{"compound": "Ge_(1−x)Si_x (x = 50%) doped with 10^19.35 cm⁻³ Ga and grown at 900 °C", "method": "r2SCAN", "remark": "in holes, at the solubility limit", "log10 of the doping limit in cm⁻³": 20.70}